First-principles data

According to DFT-PBE, Hf4AuCu (C2/m) (-3% biaxial strain in the (001) plane, other dimensions held) has a density of states within about 0.2 eV of the Fermi energy of 0.476 states/eV per atom, a strain energy of 34.45 meV/atom and an avg. in-plane stress (+ = tension) of -9.840 GPa.